Simulation summary

Si grain-boundary diffusion in fcc Rh along the Σ5 (210)[001] symmetric tilt boundary by DFT-PBEsol (remark: the same calculation in r2SCAN missed its lab check) => E_m(Si_Rh–V_Rh) along [001] 1.24 eV, E_m(Si_Rh–V_Rh) along [12̄0] 1.85 eV, E_m of the Si interstitial/interstitialcy along [001] 1.50 eV, E_m of the Si interstitial/interstitialcy along [12̄0] 2.42 eV